DFT results

crystal & symmetry & system & method & remark & result \\
\hline
ZnGaAlS4 & I-4 & Cd substituting for Zn, 1 in 5 & rev-vdW-DF2 & - & theoretical widest band gap in the vicinity of the Fermi level 2.719 eV; theoretical energy gap between occupied and unoccupied states 2.719 eV \\
SrZn$_3$ intermetallic & Pmmn, No. 59 & (100) face, 8.6 Å slab & PET-OMAD-S (machine-learned potential) & - & surface energy γ 0.75 J/m² \\
Co3CuS8 & R-3 & Ir substituting for Co, 1 in 6 & DFT (PBEsol) & - & DOS within ~0.4 eV of E$_F$ 0.492 states/eV per atom; spin polarization around the Fermi energy 15.57 %; cell spin magnetic moment 3.049 μ_B; maximum atom-resolved spin moment 0.724 μ_B \\
Ta$_9$Ni$_2$S$_6$ (tantalum nickel sulfide) & P$\bar{6}$2m, No. 189 & substitutional Se impurity at the S site (4-fold site), with 5.56% selenium & DFT (PBEsol) & - & DOS within ~0.4 eV of E$_F$ 0.459 states/eV per atom \\
Sr$_3$Au$_2$Sn$_2$Pb$_2$ intermetallic & Cm, No. 8 & - & rVV10 & - & DOS within ~0.4 eV of E$_F$ 0.405 states/eV per atom \\
Ti$_5$In intermetallic & Cmmm, No. 65 & (100) face, 8.2 Å slab & DFT (PBEsol) & - & E$_{vac}$ − E$_F$ 4.13 eV \\
K$_2$Cd$_3$SnP$_4$ (potassium cadmium tin phosphide) & Cm, No. 8 & (010) face, 8.6 Å slab & hybrid DFT (HSE06) & doubtful: it includes the strain energy of another functional's geometry & surface energy γ 0.47 J/m² \\
scheelite-type BaWO4 & I41/a & Ce substituting for W, 1 in 4 & DFT (r2SCAN) & - & ΔE$_{sub}$ 3.22 eV \\
Au1 H1 S1 & Aem2, No. 39 & nanosheet, thickness of 3 layers & rVV10 & - & CBM depth below vacuum 3.05 eV \\
Br1 Ca1 I2 Rb1 & P2$_1$/m, No. 11 & - & DFT (PBEsol) & - & conduction-band effective mass 0.72 mₑ \\
copper(I) tetracyanoborate & P$\bar{4}$3m, No. 215 & substitutional Ga impurity at the C site, 1 of 16 replaced & DFT (r2SCAN) & - & lattice parameter along the a axis 5.438 Å; average nearest-neighbor distance at the doped site 1.739 Å; per-atom volume change ΔV/V$_0$ 2.747 % \\
CsHg$_2$InSe$_4$ (cesium mercury indium selenide) & I222, No. 23 & - & DD-r²SCANH & - & theoretical widest band gap in the vicinity of the Fermi level 3.127 eV; theoretical energy gap between occupied and unoccupied states 3.127 eV \\
KNaPdAs2 & Cmcm & - & DFT (r2SCAN) & - & V/N 24.5 Å³ per atom \\
SnGe$_2$ (tin germanide) & I4$_1$/amd, No. 141 & (001) face, 9.0 Å thick hydrogen-passivated film & DFT (r2SCAN) & - & film thickness t between the outermost non-hydrogen atom centers 7.497 Å; shortest distance between non-H atoms 2.511 Å \\
HfMoO$_4$ (hafnium molybdenum oxide) & I4$_1$/amd, No. 141 & (110) face, 5.3 Å slab & hybrid DFT (HSE06) & doubtful: two programs disagree under PBEsol & magnetic moment per atom 0.33 Bohr magnetons per atom \\
ScZnIn$_2$ intermetallic & P4/mmm, No. 123 & neutral B interstitial, 32-atom simulation cell & DFT (LDA) & - & DOS within ~0.4 eV of E$_F$ 0.390 states/eV per atom \\
Pd8ZnIn2 & C2/m & - & DFT (PBEsol) & - & V/N 15.3 Å³ per atom \\
P5 Sb1 & Cm, No. 8 & neutral vacancy on the P sublattice (site 4 of 5), Sb-rich limit, 60-atom supercell & DFT (LDA) & doubtful: it includes the strain energy of another functional's geometry & formation energy E$_f$ 1.45 eV \\
Al2 As4 B1 Ga1 & R3m, No. 160 & neutral As-on-Al antisite defect (site 2 of 2), 32 atoms per supercell, pure elements as reference & MACE-MPA-0 (machine-learned potential) & - & formation energy E$_f$ 1.76 eV \\
Y$_2$TiInN (yttrium titanium indium nitride) & P4/mmm, No. 123 & substitutional vanadium impurity at the Ti site, with 25% vanadium & DFT (r2SCAN) & - & lattice parameter along the a axis 4.915 Å; lattice parameter c 4.127 Å; avg. dopant–NN distance (2 neighbors) 2.087 Å; per-atom volume change ΔV/V$_0$ -0.622 % \\
Zr5Zn & P4/mmm & In substituting for Zn, 25% In & mBEEF & - & DOS within ~0.4 eV of E$_F$ 1.149 states/eV per atom \\
scheelite-type sodium rhenate(VII) & - & - & HSE06@PBE & - & theoretical electronic band gap 5.18 eV \\
Ca$_2$YZn$_3$ intermetallic & - & (110)-cut slab, ~8 Å thick & MS-B86bl & - & E$_{vac}$ − E$_F$ 3.15 eV \\
As5 Ca8 S1 & I$\bar{4}$, No. 82 & substitutional Sn impurity at the As site (site 2 of 2), 1 of 10 replaced & hybrid DFT (HSE06) & - & DOS within ~0.4 eV of E$_F$ 0.100 states/eV per atom \\
K$_4$PdAs$_2$ (potassium palladium arsenide) & R$\bar{3}$m, No. 166 & (11$\bar{2}$0) face, 8.3 Å slab & DFT (r2SCAN) & - & surface energy γ 0.33 J/m² \\
La5 Si2 Te1 & Fmmm, No. 69 & neutral Te-on-Si antisite defect (site 1 of 2), 32-atom simulation cell & hybrid DFT (HSE06) & - & DOS within ~0.4 eV of E$_F$ 0.944 states/eV per atom \\
Hf1 S4 Se2 Zr2 & P3m1, No. 156 & substitutional vanadium impurity at the Hf site, 1 of 4 replaced & r²SCAN+D3(BJ) & - & cell spin magnetic moment 1 μ_B; maximum atom-resolved spin moment 1.450 μ_B \\
Ba2 F2 Ir1 Rh1 Sb2 & P$\bar{4}$m2, No. 115 & - & DFT (PBEsol) & - & V/N 22.0 Å³ per atom \\
tetragonal barium molybdate(VI) & - & substitutional Li impurity at the Mo site, 1 of 8 replaced & DFT (PBEsol) & - & cell spin magnetic moment 5 μ_B; maximum atom-resolved spin moment 1.000 μ_B \\
BaSrGa2Al2 & P4mm & Li substituting for Ga (site 1 of 2), 1 in 8 & hybrid DFT (HSE06) & - & DOS within ~0.4 eV of E$_F$ 0.329 states/eV per atom \\
Cu$_2$InAlO$_4$ (copper indium aluminum oxide) & Pmma, No. 51 & - & DFT (r2SCAN) & - & theoretical widest band gap in the vicinity of the Fermi level 1.274 eV; theoretical energy gap between occupied and unoccupied states 1.274 eV \\
Zr2NbPd & P4/mmm & neutral Nb-on-Pd antisite, 32-atom cell & DFT (r2SCAN) & - & DOS within ~0.4 eV of E$_F$ 0.963 states/eV per atom \\